At the v2-sregTM level, intermetallic RhNi3 (0001) (P63/mmc) (t_film = 6.1 Å) shows a computed band gap Eg of 0.00 eV.